compound & symmetry & case & method & remark & result \\
\hline
amorphous InGaZnO4 & - & In atom (neighbours O at 2.12, 2.19, 2.20, 2.21 and 2.26 Å; H at 2.06 Å; nearest metal In at 3.22 Å; 2.06 Å from the defect) at interstitial H (charge -1; as H on metal; nearest metals In at 2.1 Å, In at 2.1 Å, Zn at 2.7 Å, Ga at 2.7 Å and In at 2.7 Å) & LAK on r2SCAN geometries & such values missed their lab check, which had only other elements; a learned potential made the glass; usually not the lowest form at this charge; the sign means little, as η is near 1 & quadrupole coupling C_Q of ¹¹⁵In 135 MHz; field-gradient asymmetry η 0.96 \\
O atom at the [1$\bar{2}$10]-axis symmetric tilt grain boundary on the (10$\bar{1}$1) plane of hcp Ru & - & area per solute atom of 0.66 nm² & RPBE & the same calculation in r2SCAN missed its lab check & segregation energy from an interstitial site in bulk Ru (negative if bound) (most stable site) -0.77 eV \\
C2H4 adsorbed on Al/Sc-terminated Al3Sc(111) precovered with 13.8 N per nm² & - & 1.16 nm² cell & r2SCAN+rVV10//rev-vdW-DF2 & the same calculation in rev-vdW-DF2 missed its lab check on clean surfaces; the surface itself rearranges; the layer rearranges into a lower form than its reference; the layer is metastable & adsorption energy (negative if bound) -2.04 eV; change in adsorption energy from the clean surface (positive if weaker) -0.89 eV \\
C$_{2}$H$_{6}$/NH-terminated TiN(111), NH filling the next N layer & - & molecularly adsorbed at 1.08 per nm² & r2SCAN+rVV10 & an idealized termination & deformation energy of the surface 0.00 eV; deformation energy of the adsorbate 0.00 eV; interaction energy of the deformed adsorbate and surface -0.23 eV; nonlocal dispersion term of the adsorption energy -0.17 eV \\
vapor-phase conversion of Sn(CH$_{3}$)$_{4}$ and AlH$_{3}$ into SnH(CH$_{3}$)$_{3}$ and AlH$_{2}$(CH$_{3}$) by exchange of ligands & - & - & ωB97M-V//ωB97X-D3(BJ) & - & Eckart tunneling factor at the highest transition state (100 °C) 1; Eckart tunneling factor at the highest transition state (200 °C) 1; Eckart tunneling factor at the highest transition state (300 °C) 1; Eckart tunneling factor at the highest transition state (400 °C) 1 \\
clean (111) surface of copper & - & tetrakis(ethylmethylamido)hafnium adsorbed on a full inhibitor layer of butanethiol (bound by BuSH → C4H9S* + ½ H2; 6.1 per nm²), less one molecule per cell,, cell footprint 1.48 nm² & r2SCAN+rVV10 & - & shortest distance from the molecule's H to an inhibitor's H 2.13 Å; height of the precursor's Hf above the undisturbed layer's top heavy atom 3.8 Å; net Bader charge of the adsorbed molecule 0.01 e \\
Ir_2 cluster on monolayer WSe$_{2}$ & - & no reaction with the surface & rev-vdW-DF2 & the same calculation in r2SCAN+rVV10 missed its lab check; rests on an intact structure that is metastable against reacting with the surface; its magnetic state differs between methods; the flat form isn't level & energy of the heaped or upright form less the flat-lying form -0.17 eV \\
Pt$_{2}$Si & I4/mmm, tetragonal & point defect V$_\text{Pt}$ & r2SCAN + transition-state theory with r2SCAN vibrations & this method missed its lab check on diffusion in compounds & log10 of the defect's own diffusion coefficient in cm²/s at 300 °C (along c) -17.1 \\